trigonal ThGaInCl6 [#163] by r²SCAN+rVV10 -> field gradient Vzz (Cl) -3.46 ×10²¹ V/m², field gradient's asymmetry (Cl) 0.37, quadrupole coupling size (Cl) 6.83 MHz, highest NQR line (Cl) 3.49 MHz
tetragonal Sn3Rh4Ba2Sb [#115] by DFT (r2SCAN) -> field gradient Vzz (Ba) -0.53 ×10²¹ V/m², field gradient's asymmetry (Ba) 0.37, quadrupole coupling size (Ba) 3.02 MHz, highest NQR line (Ba) 1.54 MHz, field gradient Vzz (Sb) -15.5 ×10²¹ V/m², field gradient's asymmetry (Sb) 0.00
rhombohedral FeLa2LiO6 [#148] by r²SCAN+U -> field gradient Vzz (Li) 0.029 ×10²¹ V/m², field gradient's asymmetry (Li) 0.01, quadrupole coupling size (Li) 0.028 MHz, highest NQR line (Li) 0.014 MHz, field gradient Vzz (La) 4.33 ×10²¹ V/m², field gradient's asymmetry (La) 0.01
monoclinic Th2PbRb2Te6 [#12] by r²SCAN+rVV10 -> field gradient Vzz (Th) 2.36 ×10²¹ V/m², field gradient's asymmetry (Th) 0.27, quadrupole coupling size (Th) 177 MHz, highest NQR line (Th) 52.5 MHz
HfPd6Sn [P4/mmm] by DFT (r2SCAN) -> field gradient Vzz (Hf) 1.15 ×10²¹ V/m², field gradient's asymmetry (Hf) 0.00, quadrupole coupling size (Hf) 93.8 MHz, highest NQR line (Hf) 20.1 MHz, field gradient Vzz (Sn) 1.28 ×10²¹ V/m², field gradient's asymmetry (Sn) 0.00
trigonal AgSbTeO6 [#163] by DFT (r2SCAN) -> field gradient Vzz (Ag) -2.25 ×10²¹ V/m², field gradient's asymmetry (Ag) 0.00, field gradient Vzz (Sb) 6.10 ×10²¹ V/m², field gradient's asymmetry (Sb) 0.00, quadrupole coupling size (Sb) 80.1 MHz, highest NQR line (Sb) 24.0 MHz
monoclinic NaCoCO7P [#4] by r²SCAN+U -> field gradient Vzz (Na) -1.12 ×10²¹ V/m², field gradient's asymmetry (Na) 0.56, quadrupole coupling size (Na) 2.81 MHz, highest NQR line (Na) 1.47 MHz, field gradient Vzz (Co) -14.6 ×10²¹ V/m², field gradient's asymmetry (Co) 0.38
orthorhombic Ni2ZrY2 [#71] by DFT (r2SCAN) -> field gradient Vzz (Y) -1.21 ×10²¹ V/m², field gradient's asymmetry (Y) 0.32, field gradient Vzz (Zr) 7.42 ×10²¹ V/m², field gradient's asymmetry (Zr) 0.39, quadrupole coupling size (Zr) 31.6 MHz, highest NQR line (Zr) 9.20 MHz
Y2RuGe [P21/m] by DFT (r2SCAN) -> field gradient Vzz (Ru) -13.7 ×10²¹ V/m², field gradient's asymmetry (Ru) 0.41, quadrupole coupling size (Ru) 153 MHz, highest NQR line (Ru) 44.4 MHz, field gradient Vzz (Ge) -2.82 ×10²¹ V/m², field gradient's asymmetry (Ge) 0.91
tetragonal Pa2CrCdO8 [#82] by DFT (r2SCAN) -> field gradient Vzz (Cd) 5.88 ×10²¹ V/m², field gradient's asymmetry (Cd) 0.00, field gradient Vzz (Cr) 3.94 ×10²¹ V/m², field gradient's asymmetry (Cr) 0.00, quadrupole coupling size (Cr) 14.3 MHz, highest NQR line (Cr) 7.15 MHz
beta-RhLiO2 by DFT (r2SCAN) -> field gradient Vzz (Li) -0.046 ×10²¹ V/m², field gradient's asymmetry (Li) 0.00, quadrupole coupling size (Li) 0.045 MHz, highest NQR line (Li) 0.022 MHz, field gradient Vzz (Rh) -2.71 ×10²¹ V/m², field gradient's asymmetry (Rh) 0.00
cubic In2Ni6Sc3 [#229] by DFT (r2SCAN) -> field gradient Vzz (Sc) 0.21 ×10²¹ V/m², field gradient's asymmetry (Sc) 0.00, quadrupole coupling size (Sc) 1.10 MHz, highest NQR line (Sc) 0.236 MHz, field gradient Vzz (Ni) -2.29 ×10²¹ V/m², field gradient's asymmetry (Ni) 0.64